r²SCAN gives infinite-layer BaCuO₂ a quadrupole coupling size (Cu) of 2.27 MHz, a highest NQR line (Cu) of 1.13 MHz, a field gradient Vzz (O) of 14.0 ×10²¹ V/m², a field gradient's asymmetry (O) of 0.51, a quadrupole coupling size (O) of 8.67 MHz and a highest NQR line (O) of 2.48 MHz. r²SCAN predicts that hexagonal Mn₂InC (space group P6₃/mmc) has a quadrupole coupling size (In) of 266 MHz, a highest NQR line (In) of 44.3 MHz, a field gradient Vzz (C) of 0.52 ×10²¹ V/m² and a field gradient's asymmetry (C) of 0.00. r²SCAN predicts that orthorhombic Sr₂MgHfS₅ (space group Cmc2₁) has a quadrupole coupling size (Hf) of 1240 MHz and a highest NQR line (Hf) of 254 MHz. r²SCAN predicts that monoclinic NiAuGa (space group C2/m) has a quadrupole coupling size (Ga) of 14.2 MHz and a highest NQR line (Ga) of 7.15 MHz. r²SCAN gives orthorhombic MgZr₂Ta (space group Pmmm) a quadrupole coupling size (Zr) of 10.5 MHz, a highest NQR line (Zr) of 3.04 MHz, a field gradient Vzz (Ta) of -21.3 ×10²¹ V/m², a field gradient's asymmetry (Ta) of 0.71, a quadrupole coupling size (Ta) of 1629 MHz and a highest NQR line (Ta) of 331 MHz. r²SCAN predicts that BaScGa2 (space group P4/mmm) has a quadrupole coupling size (Sc) of 18.6 MHz, a highest NQR line (Sc) of 3.98 MHz, a field gradient Vzz (Ga) of -1.85 ×10²¹ V/m², a field gradient's asymmetry (Ga) of 0.00, a quadrupole coupling size (Ga) of 7.65 MHz and a highest NQR line (Ga) of 3.83 MHz. r²SCAN predicts that rhombohedral Ta₂MnFe₃ (space group R3̄m) has a quadrupole coupling size (Mn) of 29.6 MHz, a highest NQR line (Mn) of 8.89 MHz, a field gradient Vzz (Fe) of -4.20 ×10²¹ V/m² and a field gradient's asymmetry (Fe) of 0.08. r²SCAN gives tetragonal CaLa₂Ga₃ (space group P4/mmm) a quadrupole coupling size (La) of 15.8 MHz and a highest NQR line (La) of 3.39 MHz. r²SCAN predicts that hexagonal NbCrIr₆ (space group P6̄m2) has a quadrupole coupling size (Cr) of 3.16 MHz and a highest NQR line (Cr) of 1.58 MHz. r2SCAN+rVV10 predicts that tetragonal NaLi₂TlI₄ (space group I4̄2m) has a quadrupole coupling size (I) of 120 MHz and a highest NQR line (I) of 34.5 MHz. r2SCAN+rVV10 gives monoclinic C₁₇H₁₅BrO (space group P2₁) a quadrupole coupling size (Br) of 549 MHz and a highest NQR line (Br) of 275 MHz. r²SCAN predicts that monoclinic BaTh(PO₄)₂ (space group C2) has a quadrupole coupling size (Th) of 3166 MHz, a highest NQR line (Th) of 947 MHz, a field gradient Vzz (P) of -2.63 ×10²¹ V/m² and a field gradient's asymmetry (P) of 0.73. r2SCAN+U predicts that tetragonal CaMg₃₀NiO₃₂ (space group P4/mmm) has a quadrupole coupling size (Ni) of 23.3 MHz and a highest NQR line (Ni) of 11.7 MHz. r²SCAN gives tetragonal Ti₂VCu (space group P4/mmm) a quadrupole coupling size (V) of 3.74 MHz, a highest NQR line (V) of 0.802 MHz, a field gradient Vzz (Cu) of -2.58 ×10²¹ V/m², a field gradient's asymmetry (Cu) of 0.00, a quadrupole coupling size (Cu) of 13.7 MHz and a highest NQR line (Cu) of 6.85 MHz. r²SCAN predicts that monoclinic Ti₃Nb₂In₂ (space group C2/m) has a quadrupole coupling size (In) of 96.1 MHz and a highest NQR line (In) of 16.0 MHz. r²SCAN gives orthorhombic BaLaPd₂Sn₄ (space group Amm2) a quadrupole coupling size (La) of 21.5 MHz and a highest NQR line (La) of 4.39 MHz. r²SCAN predicts that trigonal K₃Sc(BO₃)₂ (space group P3̄m1) has a quadrupole coupling size (B) of 2.63 MHz, a highest NQR line (B) of 1.31 MHz, a field gradient Vzz (O) of -7.09 ×10²¹ V/m², a field gradient's asymmetry (O) of 0.64, a quadrupole coupling size (O) of 4.39 MHz and a highest NQR line (O) of 1.23 MHz. r²SCAN gives BaPd4SbAs2 (space group P4/mmm) a quadrupole coupling size (Sb) of 66.8 MHz, a highest NQR line (Sb) of 20.0 MHz, a field gradient Vzz (As) of 16.7 ×10²¹ V/m², a field gradient's asymmetry (As) of 0.00, a quadrupole coupling size (As) of 125 MHz and a highest NQR line (As) of 62.7 MHz. r2SCAN+rVV10 predicts that orthorhombic BaSr₂MgSe₄ (space group Cmcm) has a quadrupole coupling size (Sr) of 18.5 MHz, a highest NQR line (Sr) of 3.08 MHz, a field gradient Vzz (Mg) of 0.27 ×10²¹ V/m², a field gradient's asymmetry (Mg) of 0.88, a quadrupole coupling size (Mg) of 1.28 MHz and a highest NQR line (Mg) of 0.345 MHz. r²SCAN predicts that trigonal KLiPdF₆ (space group P312) has a quadrupole coupling size (Li) of 0.0064 MHz, a highest NQR line (Li) of 0.0032 MHz, a field gradient Vzz (F) of 21.2 ×10²¹ V/m² and a field gradient's asymmetry (F) of 0.13. r²SCAN predicts that orthorhombic Bi₂HfF₁₁ (space group Ibam) has a quadrupole coupling size (Hf) of 940 MHz and a highest NQR line (Hf) of 192 MHz. r2SCAN+rVV10 gives C8H5CrNO3 (space group P21/c) a quadrupole coupling size (Cr) of 11.5 MHz and a highest NQR line (Cr) of 5.77 MHz. r²SCAN gives rhombohedral Ti₂TaMo₂ (space group R3̄m) a quadrupole coupling size (Ta) of 401 MHz, a highest NQR line (Ta) of 85.9 MHz, a field gradient Vzz (Mo) of -2.25 ×10²¹ V/m², a field gradient's asymmetry (Mo) of 0.00, a quadrupole coupling size (Mo) of 1.20 MHz and a highest NQR line (Mo) of 0.359 MHz. r²SCAN gives hexagonal Ba₃Co(CN)₃ (space group P6₃/m) a quadrupole coupling size (N) of 1.79 MHz and a highest NQR line (N) of 1.77 MHz. r2SCAN+rVV10 predicts that Rb(NH3)2I (space group C2/c) has a quadrupole coupling size (N) of 3.83 MHz, a highest NQR line (N) of 2.90 MHz, a field gradient Vzz (I) of 4.97 ×10²¹ V/m², a field gradient's asymmetry (I) of 0.28, a quadrupole coupling size (I) of 82.6 MHz and a highest NQR line (I) of 24.4 MHz. r²SCAN gives Sr2InSn (space group P4/mmm) a quadrupole coupling size (In) of 95.7 MHz, a highest NQR line (In) of 16.0 MHz, a field gradient Vzz (Sn) of 3.21 ×10²¹ V/m² and a field gradient's asymmetry (Sn) of 0.00. r²SCAN gives tetragonal SrPd₂GeSb (space group P4/nmm) a quadrupole coupling size (Ge) of 35.3 MHz, a highest NQR line (Ge) of 5.89 MHz, a field gradient Vzz (Sb) of 6.68 ×10²¹ V/m², a field gradient's asymmetry (Sb) of 0.00, a quadrupole coupling size (Sb) of 87.7 MHz and a highest NQR line (Sb) of 26.3 MHz. r²SCAN predicts that Cs2Mg(SO4)2·6H2O (space group P21/c) has a quadrupole coupling size (Mg) of 3.82 MHz, a highest NQR line (Mg) of 1.06 MHz, a field gradient Vzz (S) of -0.65 ×10²¹ V/m², a field gradient's asymmetry (S) of 0.88, a quadrupole coupling size (S) of 1.09 MHz and a highest NQR line (S) of 0.609 MHz. r²SCAN predicts that tetragonal PrRu₄B₄ (space group I4₁/acd) has a quadrupole coupling size (B) of 0.371 MHz and a highest NQR line (B) of 0.201 MHz. r²SCAN gives hexagonal YPdPtIn (space group P6̄m2) a quadrupole coupling size (In) of 323 MHz and a highest NQR line (In) of 53.9 MHz. r2SCAN+U+rVV10 predicts that monoclinic MnZrF₆ (space group C2/m) has a quadrupole coupling size (Zr) of 38.8 MHz and a highest NQR line (Zr) of 10.5 MHz. r²SCAN gives tetragonal ZrTi₂AgN (space group P4/mmm) a quadrupole coupling size (N) of 0.199 MHz and a highest NQR line (N) of 0.149 MHz.